{"formula": "Ti4AlSnC2 (titanium aluminum tin carbide)", "sg": "P-6m2", "xc": "HSE12s", "density of states within about 0.2 eV of the Fermi level [states/eV per atom]": 0.283}
{"formula": "Hf2Pd2Au intermetallic", "sg": "Cmcm", "case": "(001) facet, slab thickness = 9.7 Å", "xc": "r2SCAN", "surface energy [J/m²]": 1.64}